- Cs4ZnAs2 [R-3m]: HSE06 V/N 46.7 Å3/atom